clean CoSi₂(111) with the surface stacking sequence Si/Co/Si, Cl atom (bonded to Si of the surface) of reacted TaCl5 (split into Cl3Ta (on Co and Si), Cl (on Si) and Cl (on Co and Si)), coverage 0.91 per nm² by r2SCAN ΔSCF on r2SCAN+rVV10 geometries (remark: not checked against measurements; other products may be lower) => core-level Cl 2p3/2 binding-energy shift (relative to Cl bonded to Ta in gaseous TaCl5, the mean over its unlike such atoms, after adding the adsorbate-free surface's work function) -2.31 eV, initial-state part of the Cl 2p3/2 shift (relative to Cl bonded to Ta in gaseous TaCl5, the mean over its unlike such atoms, after adding the adsorbate-free surface's work function) -0.46 eV, final-state (screening) part of the Cl 2p3/2 shift (relative to Cl bonded to Ta in gaseous TaCl5, the mean over its unlike such atoms, after adding the adsorbate-free surface's work function) -1.85 eV
pristine RuAl(110), Cl atom (in Cl2MoO2; bonded to Mo) of reacted MoO2Cl2 (split into Cl2MoO (on Al and Ru) and O (on Al and Ru)), coverage 1.00 per nm² by RPBE ΔSCF on r2SCAN+rVV10 geometries (remark: not checked against measurements; other products may be lower) => core-level Cl 2p3/2 binding-energy shift (relative to Cl bonded to Mo in gaseous MoO2Cl2, after adding the adsorbate-free surface's work function) -3.63 eV
clean (110) surface of molybdenum, Cl atom (bonded to 3 Mo of the surface) of the adsorbed product of the step HfCl4 → HfCl3* + Cl*, coverage 0.89 per nm² by PBEsol ΔSCF on r2SCAN+rVV10 geometries (remark: not checked against measurements; the product may have lower forms) => core-level Cl 2p3/2 binding-energy shift (relative to Cl bonded to Hf in gaseous HfCl4, after adding the adsorbate-free surface's work function) -1.94 eV
O-precovered Ru(0001) (0.25 ML, hcp sites, 2×2), Cl atom (bonded to Si, and to Ru of the surface) of intact adsorbed SiCl2, coverage 0.99 per nm² by RPBE ΔSCF on r2SCAN+rVV10 geometries (remark: not checked against measurements; a bond of the surface opens) => core-level Cl 2p3/2 binding-energy shift (relative to Cl bonded to Si in gaseous SiCl2, after adding the adsorbate-free surface's work function) -2.23 eV